Compound	Case	Functional	Remark	Computed gap of the thin slab with its surface states (before the step) [eV]	Computed gap of the thin slab with its surface states (at the transition state) [eV]	Computed gap of the thin slab with its surface states (after the step, with any gaseous product gone) [eV]
slab of Si(111) whose top-layer atoms are each capped with one H	etch step (*Si)GeH2Cl + HCl(g) → *SiH + GeH2Cl2(g) (HCl breaking the last Ge-Si back bond), simulation box with 1.15 nm² in-plane area	r2SCAN+rVV10	its k-points omit Γ, so the gap may be too wide	1.43	1.43	1.43